Simulation summary

* orthorhombic tritantalum pentanitride, tantalum-site bismuth, at the 4c position, 6 × N at ⟨d⟩ = 2.08 Å: r²SCAN with HSE06 band edges (remark: a further charge may be stable) maximum stable charge state 4 e, lowest stable net charge -2 e
* MgZnSe2 (P-4m2), Mo on Mg's site, an ordered alloy: r²SCAN+rVV10 with HSE06 band edges (remark: a further charge may be stable) maximum stable charge state 2 e, lowest stable net charge -1 e
* zinc-blende GaP (F-43m), Rh on Ga's site: r²SCAN with HSE06 band edges (remark: a charge may not be stable) maximum stable charge state 2 e
* zincblende aluminum monophosphide, phosphorus-site iodine: r²SCAN with HSE06 band edges (remark: a further charge may be stable) maximum stable charge state 2 e, lowest stable net charge 0.00 e
* rhombohedral barium metatitanate (R3m, rhombohedral), titanium-site indium: DD-RSH-CAM (remark: a further charge may be stable; this method missed its lab check) maximum stable charge state 1 e, lowest stable net charge -1 e
* Dy2O3 (Ia-3), Nb on Dy's site, on the 8a site with 6 O neighbours at a mean 2.28 Å: r²SCAN with HSE06 band edges maximum stable charge state 2 e, lowest stable net charge -1 e
* ordered Ga0.875Al0.125As (F-43m, cubic), gallium-site tantalum, alloy with ordered site occupancy, 4a crystallographic site with 4 adjacent arsenic atoms, 2.46 Å away on average: DD-RSH-CAM (remark: a charge may not be stable) maximum stable charge state 2 e
* ordered GeSe0.75S0.25 (P-1, triclinic), germanium-site sodium, ordered alloy, Wyckoff position 2i with 1 S and 2 Se neighbors at an average distance of 2.53 Å: DD-RSH-CAM (remark: this method missed its lab check) maximum stable charge state 0.00 e, lowest stable net charge -1 e
* GaAl3P4 (P-43m), Zr on Ga's site, an ordered alloy: DFT-HSE06 (remark: a further charge may be stable; this method missed its lab check) maximum stable charge state 1 e, lowest stable net charge 0.00 e
* rhombohedral lanthanum aluminium oxide (R-3c, rhombohedral), oxygen-site bromine: r²SCAN with HSE06 band edges (remark: a further charge may be stable; this method missed its lab check) maximum stable charge state 1 e, lowest stable net charge 0.00 e
* α-quartz GeO2 (P3121), Pt on Ge's site: r²SCAN with HSE06 band edges (remark: the carriers may be the host's own; a charge may not be stable) maximum stable charge state 3 e
* YAl3N4 (Cm, monoclinic), aluminum-site cerium, alloy with ordered site occupancy, 2a crystallographic site with 4 adjacent nitrogen atoms, 1.96 Å away on average: DD-RSH-CAM (remark: not checked against measurements) maximum stable charge state 1 e
* ordered In0.25Al0.75As (P-43m, cubic), phosphorus interstitial defect, alloy with ordered site occupancies: r²SCAN with HSE06 band edges (remark: a lower state may be missing; a further charge may be stable) maximum stable charge state 1 e, lowest stable net charge -1 e
* c-boron monophosphide, palladium interstitial defect: r²SCAN with HSE06 band edges (remark: a lower state may be missing; a further charge may be stable) maximum stable charge state 1 e, lowest stable net charge 0.00 e
* ordered Mg0.125Zn0.875Se (F-43m, cubic), selenium-site iodine, ordered alloy, 16e Wyckoff site, 4-fold Zn coordination, average bond length 2.47 Å: DFT-HSE06 (remark: a further charge may be stable; this method missed its lab check) maximum stable charge state 1 e, lowest stable net charge 0.00 e
* ordered Mg0.75Cd0.25Te (P-43m, cubic), cadmium-site tin, alloy with ordered site occupancies: r²SCAN+rVV10 with HSE06 band edges maximum stable charge state 2 e, lowest stable net charge 0.00 e